Relaxed structures from a DFT study of these cases:
- a Ga dangling bond (backed by two As and one O) with added O near the interface of Al2O3 on cation-terminated In0.5Ga0.5As(001)
- a Ga dangling bond (backed by two As and one O) near the interface of Al2O3 on cation-terminated In0.5Ga0.5As(001)

They can include metastable forms and reference structures, such as a clean host or a free molecule. Learned potentials proposed many of the starting structures, and made any amorphous part.

A periodic cell (Al58As48Ga28HIn28O99, net moment 1 μB), relaxed in r2SCAN:
262
Lattice="11.849 0 0 0 11.7451 0 0.4268 0.5867 31.418" pbc="T T T"
In 0.467 0.114 0.032
In 6.549 5.605 0.002
Ga 9.12 3.127 0.093
O 7.898 10.595 0.11
Ga 2.652 3.296 0.218
In 11.466 6.583 0.24
In 6.16 0.062 0.436
Ga 8.997 9.273 0.816
Ga 2.928 9.178 0.852
As 4.395 4.738 1.511
As 7.668 1.811 1.661
As 10.279 4.717 1.658
As 7.555 7.467 1.73
As 1.69 1.661 1.823
As 1.567 7.469 1.824
As 10.561 10.782 1.875
As 4.448 10.641 2.001
In 0.073 3.228 3.112
In 5.945 3.279 3.07
Ga 9.042 0.371 3.223
Ga 3.134 6.092 3.182
Ga 8.909 6.088 3.234
In 6.028 8.969 3.266
In 0.103 9.122 3.301
Ga 3.031 0.359 3.39
As 1.712 4.649 4.632
As 7.654 10.551 4.626
As 4.482 1.816 4.719
As 10.331 1.855 4.714
As 7.545 4.644 4.691
As 4.36 7.611 4.729
As 10.317 7.591 4.675
As 1.707 10.556 4.789
In 6.06 0.264 6.134
In 0.12 6.144 6.115
Ga 8.983 9.095 6.138
In 11.915 0.328 6.161
Ga 3.062 3.238 6.164
Ga 8.948 3.25 6.189
In 6.003 6.156 6.169
Ga 3.054 9.099 6.233
As 1.692 1.776 7.632
As 7.612 1.751 7.647
As 4.405 4.701 7.646
As 10.346 4.717 7.624
As 1.671 7.619 7.647
As 7.604 7.652 7.621
As 4.44 10.584 7.644
As 10.328 10.575 7.617
Ga 3.056 0.307 9.105
Ga 8.984 0.291 9.115
In 6.016 3.237 9.115
In 11.936 3.239 9.112
Ga 3.047 6.163 9.111
Ga 8.988 6.196 9.091
In 6.016 9.108 9.129
In 11.914 9.105 9.102
As 4.413 1.778 10.578
As 10.35 1.761 10.583
As 1.665 4.736 10.578
As 7.623 4.737 10.558
As 4.418 7.612 10.576
As 10.339 7.637 10.594
As 1.66 10.588 10.552
As 7.617 10.577 10.585
Ga 3.038 3.266 12.025
Ga 8.999 3.279 12.031
Ga 3.005 9.08 11.99
In 6.054 0.345 12.059
In 11.936 0.293 12.095
In 6.048 6.188 12.093
In 11.939 6.185 12.112
Ga 8.965 9.099 12.067
As 4.395 10.546 13.367
As 1.657 1.857 13.494
As 7.638 1.865 13.501
As 4.419 4.701 13.502
As 10.306 10.556 13.534
As 10.36 4.689 13.567
As 7.646 7.642 13.588
As 1.667 7.692 13.564
Ga 3.072 0.306 14.781
In 5.987 9.197 14.936
Ga 9.001 0.386 14.964
In 5.993 3.252 15.04
Ga 3.054 6.166 14.967
In 11.942 3.259 15.141
Ga 9.012 6.127 15.093
In 11.815 9.057 15.095
As 1.604 10.755 16.24
As 4.523 1.516 16.322
As 7.451 10.84 16.332
As 4.498 7.611 16.395
As 1.766 4.759 16.501
As 10.379 1.682 16.564
As 7.652 4.621 16.555
As 10.363 7.514 16.682
Ga 2.863 9.059 17.431
Ga 8.758 9.198 17.546
Ga 3.091 2.947 17.628
In 6.422 6.513 17.837
In 0.419 0.511 18.092
Ga 8.914 2.985 18.107
O 1.493 7.984 18.135
In 0.377 6.181 18.321
In 6.087 0.471 18.353
O 7.375 8.241 18.408
O 1.66 2.149 18.559
O 7.893 1.567 18.926
O 4.373 3.345 18.926
O 2.801 9.999 19.099
O 9.794 4.102 19.206
O 8.759 10.233 19.158
O 3.466 6.06 19.498
O 4.279 0.71 19.566
Al 1.334 8.931 19.606
O 0.869 4.662 19.749
O 5.738 10.307 19.685
Al 4.637 4.843 19.782
O 6.13 5.838 19.8
Al 7.237 9.359 19.803
O 11.5 9.361 19.841
O 11.655 11.811 19.978
Al 1.209 2.967 20.058
Al 4.025 10.794 20.147
Al 10.227 10.704 20.185
O 11.865 7 20.439
Al 4.377 2.232 20.583
O 11.495 2.531 20.712
Al 8.009 1.454 20.76
O 6.247 2.127 20.876
Al 10.122 3.674 20.892
Al 3.175 6.826 20.99
O 2.302 8.307 20.95
O 9.581 0.526 21.146
O 2.653 2.945 21.079
Al 0.554 5.545 21.224
O 7.222 8.235 21.203
Al 11.014 8.35 21.332
O 8.484 3.126 21.374
O 4.818 4.022 21.36
Al 6.253 6.723 21.376
O 9.608 9.553 21.429
Al 11.367 1.046 21.789
O 3.219 10.601 21.8
Al 6.721 3.675 21.861
O 7.352 11.889 21.922
O 10.926 4.907 21.978
O 2.198 5.675 21.99
O 4.609 6.947 21.999
O 4.312 1.173 22.163
O 6.98 5.428 22.342
O 1.295 0.922 22.364
Al 3.115 4.076 22.445
O 9.912 7.364 22.441
Al 8.523 8.55 22.508
O 0.359 9.031 22.518
Al 2.178 9.241 22.466
Al 5.993 1.067 22.603
Al 8.993 11.489 22.828
Al 2.884 12.088 22.827
O 10.858 11.424 23.056
O 11.149 2.229 23.225
O 6.542 2.686 23.32
Al 10.325 5.909 23.345
O 1.666 3.745 23.596
O 2.901 8.093 23.634
O 4.209 4.755 23.686
O 8.557 9.952 23.685
Al 1.056 2.059 23.777
Al 3.825 6.556 23.802
O 7.612 7.67 23.826
Al 11.823 10.215 23.804
O 8.857 1.178 23.938
Al 7.374 5.953 24.014
O 1.807 10.325 24.06
O 9.013 5.159 24.219
O 6.194 0.467 24.377
O 2.847 1.265 24.364
O 11.761 6.285 24.358
Al 7.358 1.793 24.58
Al 1.215 5.077 24.721
Al 10.395 1.675 24.806
O 5.262 6.797 24.78
Al 8.18 8.92 25.105
Al 2.408 8.973 25.093
Al 5.083 4.691 25.24
O 6.85 4.79 25.234
O 11.041 9.524 25.221
O 12.164 1.48 25.276
O 2.655 5.921 25.252
O 6.362 9.534 25.402
O 9.467 7.561 25.567
Al 11.399 7.728 25.649
Al 8.592 4.118 25.687
O 10.272 3.332 25.765
Al 6.107 11.224 25.845
Al 3.728 1.464 25.879
Al 5.397 8.155 25.911
O 4.659 3.04 25.963
O 7.845 2.515 26.068
O 1.249 8.272 26.189
O 3.728 8.77 26.227
O 9.794 12.223 26.238
O 1.072 4.288 26.311
O 4.61 11.807 26.554
O 8.605 9.692 26.701
Al 10.311 10.489 26.674
Al 0.783 1.028 26.858
O 4.563 5.354 26.924
Al 2.65 5.091 27.015
O 11.158 6.533 27.011
Al 9.393 6.627 27.047
O 2.439 1.476 27.14
Al 11.454 3.627 27.063
O 6.586 7.47 27.097
O 12.13 11.152 27.058
O 8.758 5.009 27.245
O 6.98 12.034 27.204
Al 8.505 1.246 27.318
Al 2.608 8.083 27.59
Al 4.891 3.654 27.728
O 11.595 2.055 27.892
O 1.941 6.436 27.983
Al 7.653 8.817 28.032
Al 5.623 6.317 28.131
O 3.136 3.802 28.22
O 10.834 9.435 28.208
Al 5.441 12.1 28.341
Al 12.123 6.185 28.411
O 4.182 7.559 28.406
O 4.95 2.088 28.479
O 8.878 2.629 28.537
O 6.311 4.595 28.476
O 8.883 7.433 28.468
O 6.089 9.703 28.467
Al 12.215 10.405 28.619
Al 8.056 4.183 28.701
O 11.76 4.478 28.668
O 1.965 9.51 28.694
Al 3.118 1.947 28.759
O 9.251 12.011 28.79
Al 10.529 1.426 29.203
O 3.741 11.893 29.158
Al 10.012 8.451 29.449
Al 5.207 8.555 29.433
O 8.456 9.468 29.535
O 11.449 7.155 29.658
O 11.746 11.768 29.718
O 6.186 7.093 29.758
Al 3.035 10.464 29.754
Al 8.083 11.133 29.758
O 6.539 12.023 29.826
O 1.76 2.132 29.935
Al 0.648 3.523 29.992
O 8.35 4.719 30.428
O 10.908 2.667 30.576
O 4.188 9.371 30.589
H 4.161 3.269 30.697
O 1.481 4.643 31.063
O 10.489 8.791 31.174
O 2.149 10.778 31.247

A periodic cell (Al58As48Ga28HIn28O99, charge -1), relaxed in r2SCAN:
262
Lattice="11.849 0 0 0 11.7451 0 0.4268 0.5867 31.418" pbc="T T T"
In 0.461 0.117 0.035
In 6.521 5.623 0.001
Ga 9.098 3.141 0.09
O 7.894 10.607 0.131
Ga 2.65 3.325 0.233
In 11.452 6.585 0.247
In 6.146 0.059 0.467
Ga 2.906 9.159 0.841
Ga 8.986 9.273 0.835
As 4.395 4.738 1.519
As 7.665 1.813 1.66
As 10.269 4.71 1.655
As 7.544 7.463 1.732
As 1.69 1.661 1.812
As 1.559 7.455 1.825
As 10.564 10.775 1.875
As 4.429 10.613 1.997
In 0.065 3.211 3.118
In 5.943 3.27 3.082
Ga 9.043 0.361 3.223
Ga 3.129 6.081 3.192
Ga 8.9 6.075 3.236
In 6.016 8.954 3.28
In 0.099 9.111 3.309
Ga 3.022 0.342 3.386
As 1.717 4.623 4.628
As 7.66 10.53 4.619
As 4.486 1.786 4.712
As 10.336 1.827 4.719
As 7.55 4.626 4.696
As 4.362 7.582 4.741
As 10.32 7.565 4.671
As 1.709 10.537 4.79
In 6.064 0.235 6.132
In 0.126 6.116 6.11
Ga 8.984 9.066 6.134
In 11.917 0.297 6.176
Ga 3.067 3.204 6.159
Ga 8.953 3.222 6.191
In 6.007 6.127 6.186
Ga 3.052 9.073 6.235
As 1.705 1.743 7.634
As 7.621 1.714 7.643
As 4.415 4.651 7.647
As 10.37 4.674 7.617
As 1.676 7.582 7.646
As 7.619 7.62 7.626
As 4.452 10.547 7.64
As 10.334 10.528 7.622
Ga 3.07 0.265 9.099
Ga 8.991 0.251 9.11
In 6.02 3.182 9.121
In 11.947 3.195 9.121
Ga 3.054 6.117 9.099
Ga 9.018 6.152 9.075
In 11.909 9.047 9.112
In 6.021 9.071 9.128
As 7.672 4.669 10.525
As 1.678 10.531 10.534
As 4.427 1.717 10.594
As 10.366 1.705 10.585
As 1.694 4.681 10.584
As 4.432 7.551 10.563
As 10.354 7.565 10.617
As 7.63 10.533 10.581
Ga 3.059 3.211 12.037
Ga 9.02 3.223 12.036
In 6.106 6.128 12.025
Ga 3.012 9.016 11.966
In 6.077 0.29 12.071
In 11.964 6.1 12.128
Ga 8.964 9.045 12.061
In 11.957 11.967 12.075
As 4.406 10.468 13.351
As 1.649 1.797 13.503
As 7.671 1.804 13.516
As 4.537 4.627 13.47
As 10.31 10.506 13.511
As 10.364 4.627 13.603
As 1.677 7.644 13.567
As 7.645 7.566 13.571
Ga 3.077 11.974 14.74
Ga 3.191 6.147 14.85
In 5.987 9.105 14.915
Ga 9.03 0.324 14.982
In 6.085 3.208 15.091
Ga 9.055 6.129 15.123
In 11.702 8.923 15.08
In 11.788 3.038 15.171
As 1.585 10.619 16.143
As 2.013 4.417 16.182
As 4.615 1.346 16.273
As 7.481 10.71 16.295
As 4.487 7.566 16.466
As 7.801 4.511 16.634
As 10.501 1.345 16.705
As 10.418 7.396 16.766
Ga 2.86 9.111 17.518
Ga 8.804 9.099 17.513
Ga 3.239 2.732 17.603
In 6.504 6.43 17.785
Ga 8.958 2.568 18.156
In 1.654 5.827 18.195
O 1.541 7.899 18.2
In 6.089 12.011 18.268
O 7.393 8.171 18.403
In 1.031 11.806 18.403
O 1.765 2.048 18.589
O 7.732 1.325 18.918
O 4.375 3.401 18.931
O 2.805 10.297 18.988
O 8.72 10.185 19.146
O 3.36 6.058 19.522
O 4.403 0.768 19.611
O 0.844 4.648 19.725
Al 0.919 8.414 19.735
O 5.689 10.223 19.662
O 9.298 3.079 19.847
Al 4.637 4.877 19.809
O 6.053 5.933 19.8
Al 7.214 9.318 19.754
O 11.266 9.269 19.791
Al 1.268 2.944 20.037
Al 4.047 10.855 20.146
O 11.739 11.674 20.103
Al 10.143 10.726 20.153
Al 4.464 2.308 20.596
Al 8.104 1.724 20.709
O 11.923 7.107 20.657
O 11.649 2.494 20.791
O 6.335 2.394 20.931
O 2.319 8.402 20.855
O 9.629 0.59 21.129
O 2.669 2.927 21.094
Al 3.121 6.881 21.056
Al 0.475 5.52 21.209
O 7.196 8.274 21.221
O 4.717 4.13 21.4
Al 6.221 6.768 21.383
Al 10.891 8.443 21.439
O 9.545 9.699 21.521
Al 10.206 3.3 21.573
Al 11.453 0.914 21.7
O 3.237 10.665 21.801
O 7.378 12.038 21.889
O 8.487 3.137 22.042
O 2.143 5.682 21.96
O 4.573 6.974 21.994
Al 6.788 3.746 22.09
O 10.901 4.928 22.067
O 4.362 1.23 22.153
O 1.298 0.924 22.413
Al 3.102 4.114 22.424
O 6.91 5.526 22.429
Al 2.16 9.319 22.411
O 9.824 7.442 22.469
O 0.333 9.165 22.474
Al 6.026 1.132 22.627
Al 8.436 8.656 22.552
Al 8.969 11.558 22.79
Al 2.931 12.16 22.821
O 11.03 2.342 23.118
O 10.855 11.524 23.118
Al 10.25 5.994 23.382
O 6.35 2.745 23.492
O 1.62 3.798 23.58
O 2.855 8.107 23.567
Al 1.012 2.128 23.721
O 4.159 4.777 23.738
O 8.509 10.059 23.724
Al 11.83 10.298 23.826
Al 3.825 6.588 23.854
O 7.597 7.782 23.88
O 8.807 1.195 23.982
Al 7.218 6.101 24.118
O 1.806 10.349 24.061
O 8.932 5.304 24.288
O 6.186 0.465 24.393
O 2.857 1.302 24.363
O 11.717 6.367 24.362
Al 7.317 1.816 24.633
Al 1.176 5.153 24.698
O 5.326 6.904 24.706
Al 10.33 1.711 24.789
Al 2.386 8.973 25.049
Al 8.177 9.012 25.137
O 12.109 1.528 25.194
Al 5.082 4.501 25.214
O 2.61 6.009 25.236
O 11.026 9.581 25.215
O 6.803 4.813 25.265
O 6.363 9.584 25.45
O 9.463 7.649 25.605
O 10.249 3.391 25.725
Al 8.557 4.178 25.682
Al 11.372 7.786 25.664
Al 3.703 1.422 25.894
Al 5.403 8.2 25.911
Al 6.1 11.26 25.876
O 4.666 2.956 26.002
O 7.834 2.566 26.095
O 1.23 8.315 26.177
O 3.713 8.771 26.174
O 9.784 0.535 26.258
O 1.049 4.333 26.278
O 4.59 11.793 26.59
O 8.596 9.765 26.733
Al 10.298 10.542 26.679
Al 0.737 1.081 26.796
O 4.547 5.327 26.847
Al 11.424 3.689 27.044
Al 2.633 5.121 26.987
O 11.146 6.557 27.009
O 12.113 11.199 27.024
O 2.398 1.482 27.126
Al 9.38 6.665 27.051
O 6.598 7.478 27.073
O 6.959 12.093 27.225
Al 8.492 1.293 27.342
O 8.741 5.049 27.253
Al 2.596 8.108 27.551
Al 4.861 3.658 27.743
O 11.566 2.101 27.845
O 1.932 6.465 27.96
Al 7.652 8.85 28.046
Al 5.616 6.317 28.079
O 3.104 3.821 28.189
O 10.839 9.473 28.2
O 4.183 7.562 28.339
Al 12.118 6.218 28.408
Al 5.423 12.126 28.373
O 4.912 2.106 28.518
O 8.867 2.671 28.54
O 6.284 4.605 28.452
O 8.881 7.472 28.476
O 6.075 9.7 28.463
Al 12.225 10.447 28.584
Al 8.036 4.213 28.702
O 11.758 4.51 28.659
O 1.966 9.537 28.653
Al 3.078 1.957 28.756
O 9.246 12.056 28.809
Al 10.544 1.458 29.193
O 3.714 11.907 29.165
Al 5.188 8.542 29.409
Al 10.018 8.49 29.451
O 8.458 9.507 29.538
O 6.161 7.081 29.73
O 11.457 7.194 29.653
Al 3.022 10.466 29.747
O 11.76 11.803 29.686
Al 8.09 11.169 29.784
O 6.527 12.028 29.844
O 1.729 2.156 29.921
Al 0.639 3.558 29.997
O 8.325 4.741 30.425
O 10.9 2.698 30.559
O 4.16 9.349 30.563
H 4.125 3.299 30.674
O 1.48 4.675 31.059
O 10.479 8.803 31.179
O 2.127 10.765 31.234

A periodic cell (Al58As48Ga28HIn28O99, charge -1), relaxed in r2SCAN:
262
Lattice="11.849 0 0 0 11.7451 0 0.4268 0.5867 31.418" pbc="T T T"
In 0.462 0.116 0.047
In 6.529 5.625 0.014
Ga 9.103 3.134 0.097
O 7.878 10.596 0.116
Ga 2.664 3.312 0.238
In 11.436 6.604 0.268
In 6.137 0.065 0.444
Ga 8.976 9.278 0.839
Ga 2.913 9.176 0.85
As 4.382 4.747 1.512
As 7.65 1.815 1.652
As 10.26 4.715 1.658
As 7.533 7.473 1.737
As 1.676 1.671 1.819
As 1.551 7.476 1.823
As 10.548 10.784 1.877
As 4.427 10.637 1.999
In 0.049 3.222 3.126
In 5.922 3.272 3.075
Ga 9.021 0.368 3.224
Ga 3.105 6.09 3.19
Ga 8.884 6.081 3.239
In 6 8.967 3.284
In 0.08 9.12 3.314
Ga 3.005 0.354 3.389
As 1.688 4.645 4.633
As 7.634 10.547 4.623
As 4.458 1.804 4.713
As 10.305 1.845 4.714
As 7.518 4.638 4.684
As 4.334 7.599 4.732
As 10.294 7.577 4.67
As 1.684 10.554 4.786
In 6.03 0.251 6.138
In 0.09 6.133 6.124
Ga 8.955 9.079 6.134
In 11.887 0.314 6.168
Ga 3.036 3.225 6.16
Ga 8.912 3.237 6.184
In 5.975 6.138 6.176
Ga 3.022 9.09 6.231
As 7.581 1.739 7.642
As 1.665 1.765 7.626
As 4.382 4.674 7.643
As 10.306 4.699 7.615
As 1.642 7.611 7.642
As 7.576 7.637 7.616
As 10.301 10.55 7.609
As 4.409 10.568 7.639
Ga 3.025 0.292 9.099
Ga 8.948 0.264 9.097
In 5.978 3.204 9.126
In 11.885 3.212 9.097
Ga 3.021 6.146 9.092
Ga 8.955 6.177 9.088
In 5.975 9.081 9.121
In 11.88 9.085 9.108
As 1.624 4.713 10.532
As 1.631 10.574 10.546
As 4.381 1.74 10.592
As 10.313 1.718 10.568
As 7.594 4.706 10.553
As 4.384 7.584 10.568
As 10.303 7.614 10.595
As 7.583 10.55 10.563
Ga 8.961 3.229 12.013
Ga 2.974 3.25 11.987
Ga 2.974 9.064 11.978
In 6.018 0.277 12.062
In 11.899 0.266 12.09
In 6.013 6.152 12.083
In 11.927 6.16 12.082
Ga 8.912 9.076 12.053
As 4.379 10.478 13.396
As 1.625 1.827 13.487
As 7.589 1.82 13.497
As 10.358 4.636 13.512
As 4.298 4.724 13.455
As 1.639 7.667 13.542
As 10.25 10.543 13.53
As 7.594 7.629 13.574
Ga 3.026 11.998 14.753
In 5.788 3.168 14.895
Ga 8.949 0.352 14.982
Ga 8.953 6.047 14.977
Ga 3.094 6.266 15.027
In 5.844 9.015 15.019
In 11.788 9.032 15.034
In 11.924 3.245 15.124
As 1.603 10.667 16.233
As 4.459 1.453 16.33
As 7.52 4.507 16.289
As 7.407 10.723 16.306
As 1.753 4.756 16.482
As 10.374 1.664 16.59
As 4.598 7.398 16.625
As 10.349 7.427 16.597
Ga 2.923 8.945 17.369
Ga 8.764 9.098 17.482
Ga 3.071 2.956 17.602
Ga 8.791 3.029 17.929
In 0.449 0.488 18.017
O 1.488 7.966 18.137
In 6.144 0.412 18.266
In 0.364 6.181 18.285
In 7.724 5.92 18.426
O 7.573 8.003 18.484
O 1.648 2.13 18.572
O 7.891 1.601 18.905
O 4.37 3.331 18.918
O 9.188 4.52 18.931
O 2.84 9.987 19.055
O 8.761 10.181 19.099
O 3.488 6.047 19.496
O 4.403 0.676 19.588
Al 1.374 8.978 19.552
Al 4.689 4.858 19.717
O 5.767 10.183 19.65
O 0.79 4.648 19.75
Al 7.267 9.243 19.751
O 11.523 9.343 19.826
O 6.227 5.755 19.888
O 11.685 11.767 19.949
Al 1.182 2.974 20.046
Al 10.211 10.65 20.105
Al 4.085 10.747 20.096
Al 4.404 2.254 20.54
O 11.764 6.955 20.457
Al 8.049 1.51 20.723
O 11.486 2.518 20.777
O 6.301 2.219 20.891
O 2.272 8.301 20.93
Al 3.15 6.813 20.966
O 9.603 0.504 21.097
O 2.629 2.925 21.068
Al 0.495 5.528 21.228
O 7.233 8.196 21.222
O 4.781 4.044 21.344
Al 11.028 8.351 21.323
Al 6.233 6.709 21.412
O 9.61 9.549 21.398
O 8.589 3.101 21.525
Al 11.449 0.862 21.607
O 3.226 10.611 21.769
Al 10.324 3.309 21.897
Al 6.733 3.714 21.896
O 7.376 11.946 21.901
O 2.165 5.672 21.969
O 4.582 6.949 21.996
O 4.331 1.211 22.148
O 11.007 4.917 22.232
O 1.277 0.925 22.361
Al 3.121 4.09 22.393
O 6.957 5.444 22.42
Al 2.183 9.245 22.441
O 9.925 7.406 22.48
Al 8.528 8.565 22.502
O 0.362 9.055 22.51
Al 6.014 1.112 22.576
Al 9.003 11.508 22.783
Al 2.906 12.107 22.779
O 10.886 11.455 23.02
O 11.044 2.326 23.212
O 6.535 2.716 23.351
Al 10.32 6.031 23.477
O 1.647 3.751 23.586
O 2.905 8.104 23.623
O 4.192 4.756 23.681
O 8.578 9.982 23.665
Al 1.077 2.065 23.759
Al 3.838 6.565 23.783
Al 11.833 10.233 23.797
O 8.86 1.179 23.937
O 7.635 7.703 23.85
Al 7.316 6.004 24.078
O 1.816 10.337 24.05
O 2.829 1.28 24.332
O 8.993 5.198 24.262
O 6.194 0.472 24.357
O 11.79 6.366 24.433
Al 7.353 1.791 24.581
Al 1.221 5.106 24.705
O 5.306 6.811 24.733
Al 10.347 1.678 24.862
Al 2.426 8.99 25.079
Al 8.204 8.957 25.095
O 12.123 1.456 25.207
Al 5.07 4.655 25.224
O 2.663 5.942 25.244
O 11.05 9.561 25.224
O 6.833 4.793 25.273
O 6.377 9.554 25.39
O 9.503 7.581 25.563
Al 8.57 4.138 25.708
Al 11.431 7.772 25.693
O 10.265 3.35 25.766
Al 6.098 11.238 25.83
Al 3.716 1.464 25.855
Al 5.42 8.165 25.884
O 4.651 3.028 25.951
O 7.853 2.518 26.06
O 1.273 8.318 26.203
O 3.752 8.766 26.205
O 9.78 0.498 26.253
O 1.063 4.303 26.292
O 4.595 11.809 26.527
O 8.614 9.711 26.693
Al 10.313 10.508 26.682
Al 0.763 1.051 26.817
O 4.56 5.358 26.898
Al 2.646 5.108 27.002
O 11.171 6.565 27.044
O 2.419 1.492 27.103
Al 11.447 3.666 27.07
Al 9.407 6.648 27.051
O 6.594 7.475 27.075
O 12.123 11.177 27.051
O 6.967 12.049 27.192
Al 8.485 1.266 27.342
O 8.765 5.032 27.257
Al 2.621 8.099 27.581
Al 4.883 3.662 27.719
O 11.575 2.069 27.854
O 1.945 6.452 27.973
Al 7.651 8.836 28.025
Al 5.623 6.328 28.115
O 3.128 3.81 28.195
O 10.843 9.45 28.202
Al 5.433 12.107 28.337
Al 12.136 6.204 28.441
O 4.187 7.563 28.394
O 6.079 9.707 28.444
O 4.936 2.093 28.459
O 8.842 2.653 28.528
O 6.298 4.607 28.463
O 8.883 7.46 28.461
Al 12.228 10.421 28.61
Al 3.1 1.956 28.738
Al 8.042 4.208 28.713
O 11.771 4.492 28.672
O 1.975 9.526 28.679
O 9.248 12.038 28.799
O 3.729 11.9 29.13
Al 10.556 1.424 29.204
Al 5.207 8.561 29.425
Al 10.01 8.474 29.451
O 8.454 9.497 29.514
O 6.195 7.105 29.74
O 11.454 7.182 29.672
O 11.754 11.777 29.707
Al 3.038 10.474 29.751
Al 8.083 11.155 29.772
O 6.53 12.03 29.818
O 1.738 2.131 29.902
Al 0.652 3.533 30.006
O 8.338 4.74 30.428
O 10.903 2.678 30.558
O 4.188 9.378 30.578
H 4.135 3.252 30.69
O 1.495 4.652 31.055
O 10.464 8.808 31.175
O 2.143 10.783 31.233
